{"formula": "Si-doped AlAsO₄ (ATO framework) with a charge-compensating proton", "xc": "r²SCAN-D4", "NH₃ binding energy [kJ mol⁻¹]": 130, "PH₃ binding energy [kJ mol⁻¹]": 61.6, "density [g/cm^3]": 2.57}
{"formula": "Mg-doped AlPO₄ chabazite with a charge-compensating proton", "xc": "r²SCAN-D4", "NH₃ binding energy [kJ mol⁻¹]": 168, "H₂O binding energy [kJ mol⁻¹]": 101, "PH₃ binding energy [kJ mol⁻¹]": 66.9}